Calculated properties

| compound | space group | functional | formation energy from the elements [eV atom⁻¹] |
|---|---|---|---|
| InK2 | #191 | rMS-RPBEl | 0.1 |